Relaxed structures from a DFT study of these cases:
- an O vacancy with added 2 H near the interface of amorphous SiO2 on amorphous InGaZnO4
- an O vacancy near the interface of amorphous SiO2 on amorphous InGaZnO4

They can include metastable forms and reference structures, such as a clean host or a free molecule. Learned potentials proposed many of the starting structures, and made any amorphous part.

A periodic cell (Ga20H2In20O149Si35Zn20, charge +1, net moment 1 μB), relaxed in r2SCAN:
246
Lattice="11 0 0 0 11 0 0 0 26.3236" pbc="T T T"
O 6.832 4.55 0.021
Si 9.297 10.016 0.088
O 7.632 9.843 0.185
O 9.697 0.493 0.441
O 6.797 1.839 0.368
O 1.523 7.603 0.355
O 4.645 3.573 0.506
Zn 8.868 2.138 0.611
Ga 6.337 0.114 0.719
In 5.076 5.675 0.684
Zn 0.31 5.963 0.675
O 2.141 10.555 0.736
O 2.12 2.634 0.806
O 9.387 6.186 1.128
O 6.191 7.425 1.2
O 10.184 9.049 1.18
Ga 1.289 9.056 1.577
Zn 2.76 3.981 2.139
H 9.693 9.026 2.05
O 8.973 3.272 2.177
In 1.967 1.099 2.252
O 0.91 4.854 2.263
In 7.875 6.926 2.303
O 6.109 10.699 2.473
O 4.178 5.342 2.596
O 2.762 8.456 2.728
Zn 4.719 9.277 2.663
Ga 10.611 3.61 2.882
O 5.972 2.759 3.134
O 0.807 10.211 3.052
O 0.359 1.982 3.246
O 8.555 8.695 3.235
O 3.555 10.905 3.271
H 0.083 7.303 3.415
Zn 7.843 2.448 3.484
O 3.07 2.573 3.497
Ga 5.465 4.43 3.662
Zn 3.62 6.947 3.688
O 6.965 5.587 3.761
Zn 7.482 10.179 3.848
In 5.101 1.1 4.022
Zn 0.7 5.854 4.11
Ga 2.284 9.842 4.133
O 8.555 0.791 4.242
O 5.123 8.122 4.272
In 10.646 0.588 4.644
O 10.324 4.462 4.559
In 9.973 8.101 4.718
O 2.414 6.114 4.935
Zn 6.594 7.245 5.141
Ga 2.602 2.181 5.242
O 6.202 10.74 5.25
O 1.776 0.521 5.352
O 4.813 4.599 5.394
In 8.37 4.914 5.419
O 7.298 3.114 5.537
O 8.446 6.984 5.574
O 2.682 8.963 5.664
O 10.634 9.762 5.67
O 4.325 1.857 5.897
Zn 4.998 9.291 5.993
O 0.168 6.93 6.135
O 10.138 1.803 6.324
O 1.889 3.552 6.306
Ga 3.21 4.969 6.293
In 7.962 1.205 6.37
Zn 10.87 3.602 6.417
Ga 1.902 7.495 6.507
Ga 5.658 3.472 6.697
O 6.185 7.904 7.028
In 2.026 10.443 7.246
O 9.455 4.798 7.282
O 3.047 6.378 7.439
O 8.241 10.438 7.422
O 6.172 1.784 7.598
O 6.641 4.895 7.594
Ga 10.137 6.548 7.648
Zn 10.096 9.73 7.557
O 4.24 10.124 7.592
Ga 4.526 0.945 7.702
O 4.044 3.877 7.865
Ga 7.536 8.813 7.911
O 2.742 1.265 8.119
O 1.551 8.558 8.13
O 9.228 8.039 8.204
Zn 10.359 1.574 8.375
Ga 2.392 3.026 8.416
O 0.332 10.919 8.433
O 8.513 2.217 8.452
Zn 5.693 6.566 8.45
Ga 7.974 4.026 8.61
O 0.538 3.196 8.73
O 0.447 6.044 8.857
Ga 6.83 1.48 9.415
In 2.323 6.956 9.415
O 4.36 7.632 9.522
O 6.881 9.119 9.614
O 5.03 0.723 9.683
Zn 4.829 4.075 9.84
Ga 10.794 4.567 9.751
In 4.786 9.608 9.797
O 6.628 3.314 9.907
O 8.965 4.921 9.916
Zn 0.928 9.662 10.005
O 3.11 3.027 10.21
O 6.31 6.131 10.424
O 3.525 5.532 10.583
O 2.844 10.132 10.737
O 10.322 10.394 10.842
O 7.674 0.724 10.858
In 8.378 9.674 10.948
In 3.139 1.136 11
O 1.391 8.012 11.075
Ga 7.953 5.86 11.223
Ga 4.798 6.728 11.344
O 9.784 2.57 11.411
O 0.563 4.955 11.376
Zn 2.396 4.256 11.546
O 8.984 7.318 11.662
Ga 10.587 0.943 11.842
In 7.745 2.666 11.833
O 1.283 1.648 11.982
O 4.782 8.524 12.036
O 5.706 2.521 12.338
In 0.153 6.92 12.353
O 7.615 4.656 12.579
Zn 10.575 3.858 12.667
In 2.707 8.946 12.737
O 7.597 9.498 12.865
O 3.607 1.12 13.068
O 4.588 5.744 13.085
O 9.926 0.085 13.403
O 2.202 6.877 13.38
Si 5.115 1.551 13.535
O 2.485 4.177 13.474
Ga 5.766 9.213 13.54
Zn 8.526 7.902 13.563
O 5.938 0.15 13.659
O 10.227 5.533 13.655
O 10.422 8.419 13.68
O 1.377 10.198 13.737
Zn 7.914 0.217 13.804
In 5.973 4.237 13.908
Si 3.132 5.64 13.904
In 1.914 2.047 14.021
O 8.222 2.127 14.018
Si 10.844 9.916 14.13
O 10.862 2.697 14.168
O 6.638 7.752 14.387
O 4.077 9.224 14.507
O 5.108 2.55 14.778
Si 9.464 2.574 14.996
Si 9.759 5.486 15.204
O 8.655 6.683 15.42
O 9.091 4.057 15.546
O 6.373 5.308 15.55
O 3.433 5.67 15.491
Si 6.998 6.749 15.627
O 10.382 10.056 15.693
O 2.093 2.041 16.001
O 0.046 5.718 16.134
Si 4.046 9.697 16.08
O 9.711 1.57 16.231
O 5.386 10.58 16.273
O 7.899 10.772 16.426
O 2.744 10.541 16.499
Si 9.505 0.02 16.644
Si 3.597 5.123 17.016
O 6.637 7.435 17.04
O 4.402 3.747 17.053
O 4.195 8.461 17.095
Si 6.519 0.184 17.229
Si 2.47 1.017 17.16
O 6.319 1.782 17.368
O 2.096 4.949 17.626
Si 0.585 5.52 17.633
Si 4.98 2.536 17.924
Si 5.247 7.514 17.875
O 3.797 1.431 18.017
O 4.455 6.117 17.975
O 1.27 0.923 18.245
O 9.914 10.759 18.172
O 0.578 6.999 18.3
O 10.585 4.55 18.47
O 6.496 10.536 18.715
Si 10.903 0.706 19.05
O 10.054 2.068 19.277
O 5.724 8.091 19.323
O 5.413 3.115 19.385
O 2.61 8.147 19.597
Si 10.345 3.578 19.739
Si 1.188 7.377 19.732
Si 5.889 9.616 19.892
O 4.369 10.006 20.328
O 3.162 3.95 20.397
O 0.221 0.015 20.469
O 0.19 8.364 20.538
O 0.68 3.49 20.632
Si 4.748 3.861 20.637
O 1.429 6.013 20.56
O 9.158 4.141 20.713
O 5.244 5.397 20.843
Si 3.34 8.879 20.852
Si 1.815 4.529 21.041
O 6.761 9.755 21.243
Si 0.604 9.72 21.337
O 4.053 7.712 21.742
O 2.186 9.636 21.697
O 5.051 3.039 21.996
Si 5.003 6.443 22.049
Si 8.861 3.972 22.293
O 6.469 6.977 22.43
O 7.639 2.952 22.518
O 1.944 4.607 22.647
O 10.832 9.792 22.739
O 6.095 0.812 22.832
Si 6.756 10.336 22.775
O 8.91 7.988 22.885
Si 6.178 2.409 22.956
O 10.212 3.519 23.058
O 8.477 5.38 23.053
Si 7.827 6.859 23.248
O 8.328 10.543 23.175
O 4.344 5.613 23.31
Si 9.45 9.421 23.438
Si 2.862 5.169 23.824
O 6.037 9.363 23.825
O 2.195 6.544 24.418
O 5.853 2.868 24.48
Si 10.578 3.548 24.637
O 0.773 2.493 24.892
O 2.916 3.952 24.916
O 7.528 6.918 24.862
O 2.8 9.248 24.975
O 9.759 9.337 25.027
O 3.041 1.113 25.171
O 10.842 5.054 25.27
O 9.156 3.22 25.382
Si 2.276 2.555 25.509
Si 2.664 7.682 25.463
In 6.116 8.415 25.607
In 8.662 5.305 25.728
Si 3.212 10.609 25.803
O 4.184 7.256 25.91
Si 5.999 3.147 26.062
O 4.77 10.356 26.315

A periodic cell (Ga20H2In20O149Si35Zn20, charge +2), relaxed in r2SCAN:
246
Lattice="11 0 0 0 11 0 0 0 26.3236" pbc="T T T"
O 6.92 4.533 0.072
Si 9.304 9.971 0.145
O 7.638 9.799 0.245
O 6.862 1.808 0.373
O 1.555 7.577 0.374
O 4.716 3.548 0.473
O 9.732 0.411 0.609
Zn 8.938 2.091 0.637
In 5.077 5.626 0.636
Ga 6.351 0.097 0.727
Zn 0.406 5.873 0.672
O 2.17 10.551 0.748
O 2.178 2.66 0.841
O 9.438 6.407 1.017
H 9.976 7.969 0.975
O 6.216 7.338 1.148
O 10.209 8.928 1.156
Ga 1.312 9.053 1.589
O 8.984 3.3 2.168
Zn 2.747 3.998 2.224
In 1.962 1.1 2.254
O 0.896 4.853 2.303
In 7.854 6.865 2.269
O 6.077 10.726 2.482
O 4.207 5.341 2.58
Zn 4.69 9.325 2.746
O 2.758 8.46 2.754
Ga 10.601 3.605 2.934
O 0.807 10.228 3.033
O 5.966 2.782 3.116
O 0.359 1.982 3.259
O 3.536 10.923 3.308
H 10.919 7.226 3.385
Zn 7.838 2.463 3.467
O 3.061 2.565 3.529
O 8.13 8.457 3.582
Ga 5.49 4.455 3.671
Zn 3.637 6.949 3.703
O 7.016 5.579 3.762
Zn 7.438 10.225 3.851
In 5.074 1.149 4.034
O 8.539 0.794 4.214
Zn 0.655 5.842 4.218
Ga 2.251 9.86 4.157
O 5.127 8.12 4.282
In 10.624 0.582 4.639
O 10.275 4.445 4.593
In 9.915 8.072 4.697
O 2.422 6.087 4.908
Zn 6.774 7.425 5.066
Ga 2.58 2.172 5.276
O 6.158 10.784 5.261
O 1.748 0.513 5.371
O 4.814 4.59 5.386
O 7.27 3.081 5.508
In 8.308 4.882 5.518
O 10.582 9.739 5.616
O 2.683 8.968 5.666
O 8.528 6.905 5.761
O 4.31 1.874 5.915
Zn 4.997 9.285 6.01
O 0.192 6.929 6.099
O 10.116 1.784 6.321
O 1.876 3.563 6.303
Ga 3.212 4.973 6.288
In 7.947 1.203 6.378
Zn 10.862 3.576 6.46
Ga 1.905 7.507 6.517
Ga 5.629 3.458 6.705
O 6.223 7.935 7.006
O 9.472 4.758 7.319
In 2.041 10.444 7.274
O 3.067 6.393 7.423
O 8.249 10.428 7.385
O 6.668 4.876 7.549
Zn 10.107 9.727 7.531
O 6.164 1.787 7.607
Ga 10.096 6.556 7.589
O 4.234 10.124 7.601
Ga 4.526 0.94 7.724
O 4.036 3.895 7.862
Ga 7.553 8.824 7.942
O 2.738 1.281 8.105
O 1.54 8.561 8.117
O 9.249 8.059 8.228
Zn 10.343 1.564 8.402
Ga 2.389 3.037 8.43
Zn 5.689 6.592 8.416
O 0.326 10.917 8.422
O 8.501 2.207 8.456
Ga 7.963 4.015 8.636
O 0.531 3.198 8.727
O 0.44 6.056 8.796
Ga 6.815 1.485 9.434
In 2.308 6.962 9.408
O 4.353 7.642 9.502
O 6.886 9.14 9.632
O 5.019 0.725 9.687
Ga 10.783 4.603 9.716
In 4.786 9.61 9.835
O 6.613 3.321 9.904
Zn 4.824 4.09 9.868
O 8.953 4.935 9.917
Zn 0.906 9.675 10.025
O 3.109 3.032 10.211
O 6.293 6.125 10.392
O 3.506 5.542 10.571
O 2.831 10.144 10.734
O 10.308 10.429 10.837
O 7.657 0.728 10.869
In 3.121 1.147 11.021
In 8.374 9.688 10.991
O 1.377 8.019 11.06
Ga 7.935 5.869 11.22
O 0.546 4.976 11.348
Ga 4.788 6.734 11.329
O 9.763 2.578 11.413
Zn 2.372 4.266 11.539
O 8.958 7.333 11.662
Ga 10.576 0.964 11.865
In 7.734 2.656 11.868
O 1.272 1.677 11.985
O 4.78 8.537 12.018
O 5.684 2.526 12.327
In 0.142 6.932 12.351
O 7.592 4.663 12.571
Zn 10.564 3.875 12.651
In 2.7 8.954 12.744
O 7.597 9.51 12.903
O 3.589 1.126 13.078
O 4.578 5.753 13.065
O 9.909 0.091 13.409
O 2.196 6.89 13.368
Si 5.101 1.559 13.532
O 2.471 4.192 13.463
Ga 5.759 9.218 13.544
Zn 8.517 7.899 13.577
O 5.925 0.16 13.653
O 10.228 5.543 13.654
O 10.415 8.429 13.672
O 1.365 10.211 13.718
Zn 7.897 0.214 13.893
In 5.957 4.25 13.911
Si 3.125 5.652 13.894
In 1.905 2.073 14.034
O 8.21 2.135 14.034
Si 10.837 9.925 14.128
O 10.85 2.709 14.153
O 6.609 7.735 14.37
O 4.068 9.227 14.499
O 5.095 2.562 14.772
Si 9.462 2.59 14.999
Si 9.757 5.502 15.205
O 8.644 6.696 15.403
O 9.092 4.072 15.548
O 3.438 5.671 15.477
O 6.372 5.304 15.557
Si 6.984 6.752 15.621
O 10.39 10.064 15.694
O 2.072 2.055 16.015
O 0.034 5.745 16.145
Si 4.039 9.704 16.075
O 9.722 1.584 16.231
O 5.391 10.572 16.258
O 7.903 10.792 16.385
O 2.743 10.558 16.485
Si 9.511 0.033 16.639
O 4.403 3.75 17.048
Si 3.598 5.126 17.006
O 6.627 7.451 17.026
O 4.181 8.468 17.091
Si 6.522 0.185 17.21
Si 2.461 1.024 17.166
O 6.315 1.781 17.351
O 2.097 4.95 17.611
Si 0.587 5.524 17.637
Si 4.981 2.538 17.917
Si 5.238 7.522 17.866
O 3.794 1.437 18.015
O 4.452 6.122 17.964
O 9.896 10.769 18.172
O 1.265 0.911 18.255
O 0.588 6.991 18.328
O 10.598 4.541 18.472
O 6.516 10.532 18.694
Si 10.896 0.698 19.06
O 10.056 2.066 19.301
O 5.72 8.096 19.313
O 5.431 3.115 19.376
O 2.626 8.148 19.609
Si 10.365 3.576 19.745
Si 1.213 7.363 19.754
Si 5.895 9.622 19.873
O 4.379 10.024 20.311
O 3.182 3.9 20.42
O 0.205 10.989 20.472
O 0.698 3.481 20.64
Si 4.773 3.859 20.631
O 1.484 5.997 20.574
O 0.216 8.336 20.58
O 9.2 4.165 20.738
O 5.224 5.411 20.819
Si 3.357 8.897 20.85
Si 1.843 4.506 21.05
O 6.763 9.754 21.23
Si 0.619 9.711 21.351
O 2.205 9.654 21.7
O 4.087 7.743 21.751
O 5.124 3.068 22
Si 5.016 6.454 22.03
Si 8.911 3.965 22.31
O 6.502 6.947 22.404
O 7.711 2.92 22.521
O 1.968 4.582 22.662
O 6.11 0.811 22.839
O 10.858 9.782 22.765
Si 6.772 10.335 22.757
Si 6.237 2.406 22.949
O 8.931 7.981 22.899
O 10.261 3.515 23.087
O 8.512 5.361 23.109
O 8.347 10.549 23.137
Si 7.844 6.852 23.243
O 4.362 5.631 23.305
Si 9.458 9.428 23.434
Si 2.888 5.172 23.82
O 6.076 9.355 23.822
O 2.204 6.541 24.42
O 5.952 2.882 24.48
Si 10.628 3.519 24.66
O 0.832 2.483 24.932
O 2.954 3.977 24.943
O 7.527 6.907 24.856
O 2.816 9.242 24.991
O 9.719 9.367 25.035
O 3.098 1.121 25.211
O 10.875 5.036 25.297
O 9.216 3.192 25.423
Si 2.34 2.568 25.541
Si 2.68 7.674 25.464
In 6.124 8.401 25.596
In 8.702 5.308 25.676
Si 3.241 10.602 25.814
O 4.2 7.238 25.906
Si 6.092 3.131 26.063
O 4.801 10.324 26.314

A periodic cell (Ga20H2In20O149Si35Zn20, charge +1, net moment 1 μB), relaxed in r2SCAN:
246
Lattice="11 0 0 0 11 0 0 0 26.3236" pbc="T T T"
O 6.911 4.546 0.04
Si 9.313 9.991 0.141
O 7.648 9.83 0.237
O 6.868 1.825 0.367
O 1.563 7.592 0.358
O 4.711 3.553 0.473
O 9.755 0.433 0.584
Zn 8.94 2.105 0.642
Ga 6.352 0.116 0.732
In 5.084 5.647 0.661
Zn 0.422 5.886 0.661
O 2.171 10.558 0.742
O 2.165 2.666 0.832
O 9.475 6.438 1.007
H 9.975 7.981 0.973
O 10.213 8.946 1.148
O 6.211 7.379 1.164
Ga 1.306 9.06 1.586
O 8.986 3.325 2.163
Zn 2.755 4.005 2.213
In 1.964 1.106 2.255
O 0.904 4.867 2.298
In 7.861 6.865 2.283
O 6.086 10.74 2.485
O 4.2 5.35 2.595
Zn 4.71 9.314 2.735
O 2.742 8.46 2.756
Ga 10.608 3.622 2.93
O 0.808 10.243 3.033
O 5.968 2.798 3.123
O 0.36 1.997 3.255
O 3.545 10.919 3.303
H 10.974 7.279 3.405
Zn 7.838 2.476 3.46
O 3.066 2.568 3.522
O 8.123 8.457 3.631
Ga 5.488 4.469 3.689
Zn 3.645 6.96 3.709
O 7.004 5.604 3.824
Zn 7.447 10.234 3.851
In 5.078 1.156 4.033
Ga 2.259 9.856 4.146
O 8.546 0.81 4.2
Zn 0.669 5.866 4.199
O 5.123 8.143 4.299
In 10.626 0.592 4.634
O 10.296 4.462 4.595
In 9.921 8.082 4.71
O 2.425 6.105 4.921
Zn 6.789 7.421 5.076
Ga 2.578 2.181 5.266
O 6.182 10.81 5.276
O 1.745 0.526 5.368
O 4.795 4.577 5.403
O 7.263 3.086 5.532
In 8.322 4.885 5.504
O 10.572 9.757 5.634
O 2.663 8.981 5.674
O 8.564 6.911 5.828
O 4.298 1.864 5.924
Zn 5.011 9.298 6.004
O 0.198 6.944 6.111
O 10.105 1.791 6.32
O 1.874 3.56 6.315
Ga 3.2 4.975 6.292
In 7.926 1.192 6.362
Zn 10.859 3.583 6.446
Ga 1.907 7.514 6.527
Ga 5.63 3.461 6.713
O 6.222 7.933 7.007
O 9.463 4.749 7.333
In 2.028 10.455 7.261
O 3.057 6.389 7.436
O 8.229 10.449 7.432
Zn 10.088 9.746 7.54
O 6.155 1.789 7.619
O 6.647 4.88 7.584
Ga 10.055 6.574 7.563
O 4.235 10.123 7.598
Ga 4.52 0.941 7.721
O 4.03 3.891 7.88
Ga 7.548 8.821 7.943
O 2.737 1.27 8.141
O 1.56 8.575 8.142
O 9.247 8.079 8.268
Zn 10.339 1.576 8.385
Ga 2.386 3.033 8.434
Zn 5.684 6.579 8.409
O 0.321 10.927 8.426
O 8.495 2.202 8.467
Ga 7.962 4.009 8.635
O 0.532 3.203 8.736
O 0.41 6.084 8.793
Ga 6.824 1.47 9.429
In 2.299 6.949 9.41
O 4.352 7.626 9.507
O 6.869 9.116 9.636
O 5.021 0.713 9.697
Ga 10.777 4.62 9.696
In 4.775 9.6 9.808
O 6.614 3.306 9.92
Zn 4.824 4.084 9.855
O 8.946 4.911 9.938
Zn 0.91 9.652 9.997
O 3.11 3.026 10.223
O 6.29 6.112 10.41
O 3.497 5.537 10.581
O 2.831 10.127 10.74
O 10.316 10.389 10.847
O 7.66 0.712 10.875
In 3.127 1.132 11.004
In 8.375 9.664 10.961
O 1.378 8.007 11.071
Ga 7.931 5.856 11.227
O 0.541 4.967 11.341
Ga 4.783 6.727 11.327
O 9.764 2.55 11.422
Zn 2.366 4.257 11.539
O 8.962 7.315 11.668
In 7.733 2.658 11.848
Ga 10.578 0.935 11.851
O 1.272 1.648 11.983
O 4.772 8.519 12.028
O 5.692 2.518 12.344
In 0.138 6.917 12.347
Zn 10.568 3.854 12.639
O 7.596 4.654 12.586
In 2.695 8.942 12.732
O 7.591 9.494 12.88
O 3.593 1.113 13.072
O 4.574 5.739 13.074
O 9.917 0.076 13.412
O 2.191 6.878 13.377
Si 5.101 1.545 13.538
O 2.466 4.179 13.467
Ga 5.758 9.206 13.536
Zn 8.516 7.894 13.569
O 5.926 0.146 13.658
O 10.231 5.521 13.652
O 10.414 8.412 13.682
O 1.369 10.191 13.736
Zn 7.903 0.212 13.821
In 5.952 4.232 13.908
Si 3.121 5.64 13.895
In 1.905 2.053 14.022
O 8.213 2.122 14.03
Si 10.838 9.908 14.133
O 10.854 2.7 14.157
O 6.617 7.735 14.379
O 4.07 9.22 14.502
O 5.088 2.544 14.782
Si 9.463 2.573 14.994
Si 9.758 5.482 15.199
O 8.646 6.675 15.404
O 3.43 5.663 15.482
O 9.093 4.054 15.55
O 6.365 5.295 15.553
Si 6.988 6.738 15.619
O 10.386 10.047 15.699
O 2.08 2.038 16.005
O 0.036 5.729 16.139
Si 4.043 9.695 16.074
O 9.722 1.568 16.23
O 5.387 10.573 16.266
O 7.902 10.776 16.41
O 2.745 10.542 16.497
Si 9.509 0.02 16.641
Si 3.597 5.121 17.007
O 6.636 7.431 17.03
O 4.4 3.745 17.051
O 4.192 8.459 17.09
Si 6.521 0.181 17.216
Si 2.466 1.015 17.161
O 6.318 1.779 17.357
O 2.097 4.949 17.618
Si 0.585 5.519 17.632
Si 4.981 2.533 17.918
Si 5.246 7.511 17.866
O 3.796 1.431 18.015
O 4.453 6.115 17.967
O 9.906 10.76 18.174
O 1.27 0.911 18.251
O 0.579 6.99 18.317
O 10.598 4.537 18.469
O 6.507 10.533 18.702
Si 10.902 0.696 19.056
O 10.06 2.062 19.294
O 5.726 8.089 19.312
O 5.426 3.111 19.377
O 2.619 8.137 19.601
Si 10.367 3.571 19.743
Si 1.2 7.364 19.745
Si 5.893 9.615 19.876
O 4.373 10.011 20.307
O 3.183 3.933 20.411
O 0.217 10.997 20.472
O 0.705 3.477 20.632
Si 4.773 3.863 20.632
O 1.453 6 20.57
O 0.206 8.347 20.561
O 9.198 4.157 20.727
O 5.251 5.407 20.821
Si 3.354 8.882 20.845
Si 1.837 4.515 21.049
O 6.761 9.749 21.229
Si 0.618 9.711 21.347
O 4.084 7.727 21.738
O 2.203 9.639 21.694
O 5.103 3.06 21.996
Si 5.024 6.448 22.033
Si 8.903 3.971 22.303
O 6.499 6.959 22.414
O 7.691 2.938 22.509
O 1.962 4.592 22.657
O 6.111 0.814 22.818
O 10.86 9.784 22.759
Si 6.777 10.34 22.754
Si 6.224 2.409 22.947
O 8.928 7.995 22.887
O 10.249 3.511 23.076
O 8.516 5.377 23.075
O 8.354 10.563 23.117
Si 7.85 6.86 23.245
O 4.361 5.62 23.293
Si 9.457 9.437 23.431
Si 2.883 5.18 23.82
O 6.09 9.363 23.822
O 2.21 6.56 24.4
O 5.935 2.872 24.476
Si 10.625 3.527 24.651
O 0.829 2.486 24.911
O 2.946 3.983 24.935
O 7.547 6.917 24.856
O 2.824 9.258 24.978
O 9.719 9.381 25.027
O 3.09 1.13 25.198
O 10.889 5.04 25.276
O 9.217 3.204 25.42
Si 2.332 2.574 25.536
Si 2.69 7.688 25.454
In 6.133 8.413 25.606
In 8.715 5.322 25.708
Si 3.243 10.615 25.811
O 4.208 7.246 25.886
Si 6.083 3.142 26.058
O 4.804 10.352 26.305

A periodic cell (Ga20H2In20O149Si35Zn20, charge +2), relaxed in r2SCAN:
246
Lattice="11 0 0 0 11 0 0 0 26.3236" pbc="T T T"
O 6.905 4.614 0.013
O 7.574 10.017 0.094
Si 9.257 10.118 0.139
O 1.681 7.513 0.313
O 9.764 0.59 0.372
O 6.749 1.943 0.415
O 4.673 3.781 0.539
Zn 8.855 2.188 0.584
Zn 0.408 5.814 0.646
Ga 6.288 0.209 0.709
O 2.25 2.583 0.698
O 2.285 10.524 0.67
In 5.329 5.831 0.834
O 9.512 6.22 0.993
O 6.396 7.619 1.166
O 9.741 9.201 1.418
Ga 1.806 8.909 1.485
In 8.36 7.656 1.836
Zn 3.002 3.953 2.005
In 2.003 1.117 2.144
O 9.009 3.256 2.186
O 0.997 4.747 2.244
H 10.791 9.701 2.356
O 6.066 10.758 2.47
O 4.318 5.395 2.654
O 2.98 8.406 2.791
Zn 4.832 9.276 2.813
O 0.76 9.865 2.754
Ga 10.669 3.525 2.871
O 0.331 1.812 3.149
O 5.948 2.777 3.145
O 3.441 10.896 3.243
Zn 7.816 2.456 3.443
O 3.051 2.554 3.444
H 10.862 7.123 3.374
O 8.109 8.469 3.728
Ga 5.558 4.459 3.771
O 7.018 5.561 3.941
Zn 3.746 6.899 3.86
Zn 7.44 10.247 3.918
In 5.021 1.138 4.013
Zn 0.718 5.751 4.127
O 8.524 0.821 4.234
Ga 2.207 9.85 4.158
O 5.173 8.13 4.374
O 10.364 4.34 4.56
In 10.564 0.655 4.736
In 9.933 7.983 4.746
O 2.418 6.068 4.936
Zn 6.842 7.299 5.004
Ga 2.547 2.159 5.195
O 1.694 0.474 5.272
O 6.13 10.816 5.257
O 4.74 4.495 5.43
In 8.395 4.825 5.411
O 10.651 9.72 5.515
O 7.243 3.076 5.569
O 2.61 8.934 5.642
O 4.217 1.771 5.885
O 8.603 6.843 5.875
O 0.197 6.874 6.11
Zn 5.09 9.259 6.055
O 1.838 3.509 6.257
Ga 3.161 4.911 6.327
In 7.879 1.207 6.414
O 10.07 1.797 6.385
Zn 10.868 3.571 6.528
Ga 1.892 7.457 6.525
Ga 5.634 3.484 6.758
O 6.258 7.889 7.012
O 8.261 10.359 7.241
O 9.418 4.695 7.319
In 2.024 10.399 7.251
O 3.049 6.349 7.444
Ga 10.017 6.525 7.549
Zn 10.113 9.686 7.457
O 6.094 1.788 7.623
O 4.218 10.093 7.581
Ga 4.472 0.92 7.693
O 6.591 4.872 7.653
O 3.971 3.831 7.884
Ga 7.57 8.797 7.935
O 2.687 1.225 8.107
O 1.539 8.534 8.117
O 9.27 8.064 8.258
Zn 5.685 6.582 8.433
O 0.294 10.881 8.381
Zn 10.29 1.52 8.453
O 8.44 2.156 8.486
Ga 2.355 2.973 8.475
Ga 7.935 3.99 8.648
O 0.5 3.168 8.73
O 0.396 6.031 8.764
In 2.276 6.926 9.412
Ga 6.743 1.474 9.475
O 4.331 7.621 9.509
O 6.882 9.187 9.602
O 4.968 0.699 9.691
Ga 10.759 4.598 9.713
In 4.764 9.586 9.829
O 6.578 3.305 9.937
Zn 4.792 4.072 9.866
O 8.929 4.905 9.93
Zn 0.876 9.647 10.008
O 3.081 2.994 10.239
O 6.292 6.147 10.423
O 3.495 5.517 10.578
O 2.802 10.117 10.742
O 10.292 10.443 10.818
O 7.612 0.72 10.897
In 8.358 9.693 10.992
In 3.106 1.112 11.056
O 1.349 7.995 11.052
Ga 7.925 5.854 11.237
O 0.534 4.961 11.343
Ga 4.772 6.72 11.339
O 9.748 2.555 11.42
Zn 2.356 4.247 11.555
O 8.955 7.316 11.67
Ga 10.569 0.95 11.885
In 7.718 2.644 11.886
O 1.26 1.665 12.008
O 4.764 8.528 12.019
O 5.665 2.52 12.352
In 0.123 6.918 12.354
Zn 10.55 3.859 12.649
O 7.583 4.649 12.591
In 2.684 8.938 12.744
O 7.584 9.495 12.902
O 3.575 1.109 13.108
O 4.562 5.745 13.075
O 9.894 0.066 13.416
O 2.181 6.881 13.368
O 2.457 4.187 13.48
Ga 5.745 9.208 13.544
Si 5.088 1.548 13.555
Zn 8.503 7.888 13.577
O 5.917 0.15 13.654
O 10.221 5.524 13.655
O 10.403 8.411 13.689
O 1.352 10.192 13.72
Zn 7.887 0.199 13.905
In 5.939 4.24 13.924
Si 3.111 5.649 13.905
In 1.895 2.075 14.055
O 8.201 2.122 14.051
Si 10.828 9.907 14.14
O 10.836 2.696 14.156
O 6.592 7.726 14.373
O 4.056 9.214 14.502
O 5.076 2.551 14.794
Si 9.454 2.582 15.011
Si 9.749 5.496 15.206
O 8.63 6.684 15.395
O 3.427 5.68 15.488
O 9.091 4.066 15.56
O 6.356 5.297 15.567
Si 6.973 6.744 15.623
O 10.391 10.058 15.708
O 2.05 2.058 16.035
O 0.025 5.763 16.141
Si 4.036 9.706 16.073
O 9.723 1.579 16.244
O 5.387 10.581 16.235
O 7.904 10.79 16.383
O 2.738 10.56 16.48
Si 9.513 0.029 16.652
Si 3.587 5.146 17.022
O 6.63 7.45 17.03
O 4.381 3.763 17.069
O 4.193 8.488 17.108
Si 6.515 0.197 17.189
Si 2.457 1.02 17.174
O 6.313 1.794 17.319
O 2.083 4.991 17.624
Si 0.569 5.557 17.639
Si 4.98 2.538 17.906
Si 5.248 7.535 17.877
O 3.8 1.43 18.008
O 4.452 6.14 17.974
O 9.897 10.771 18.187
O 1.273 0.896 18.275
O 0.56 7.029 18.324
O 10.579 4.565 18.462
O 6.493 10.552 18.673
Si 10.898 0.7 19.077
O 10.061 2.074 19.297
O 5.743 8.115 19.321
O 5.45 3.086 19.37
O 2.615 8.176 19.605
Si 10.356 3.591 19.732
Si 1.196 7.398 19.748
Si 5.912 9.647 19.874
O 3.197 3.958 20.329
O 4.398 10.018 20.349
O 0.21 0.005 20.499
O 1.463 6.022 20.549
O 0.705 3.504 20.605
Si 4.779 3.857 20.601
O 0.211 8.362 20.599
O 9.177 4.173 20.715
O 5.291 5.392 20.789
Si 3.365 8.888 20.86
Si 1.856 4.532 20.99
O 6.825 9.846 21.194
Si 0.626 9.728 21.383
O 4.091 7.702 21.726
O 2.216 9.643 21.721
O 5.053 3.056 21.986
Si 5.068 6.442 21.992
Si 8.887 4.008 22.292
O 6.545 6.973 22.355
O 7.631 3.04 22.546
O 2.022 4.584 22.594
Si 6.803 10.389 22.736
O 10.883 9.815 22.809
O 6.146 0.864 22.868
O 8.961 8.03 22.911
Si 6.18 2.464 22.97
O 10.238 3.509 23.028
O 8.557 5.42 23.102
Si 7.868 6.904 23.23
O 8.362 10.569 23.198
O 4.448 5.587 23.262
Si 9.489 9.457 23.498
O 6.038 9.368 23.71
Si 2.979 5.095 23.757
O 2.329 6.458 24.403
O 5.835 2.932 24.5
Si 10.615 3.52 24.6
O 0.79 2.442 24.848
O 3.011 3.845 24.806
O 7.534 6.969 24.842
O 2.889 9.179 24.912
O 3.051 1.051 25.021
O 9.739 9.36 25.105
O 10.939 5.011 25.228
Si 2.313 2.492 25.39
O 9.182 3.246 25.351
Si 2.814 7.609 25.397
In 6.147 8.52 25.522
In 8.723 5.334 25.623
Si 3.286 10.581 25.674
O 4.324 7.265 25.925
Si 5.993 3.26 26.071
O 4.833 10.389 26.194
